DFT results

Li$_2$PmTbTe$_4$ (P2/m); r2SCAN+rVV10 (remark: 4f levels left out); theoretical E$_{gap}$ 1.08 eV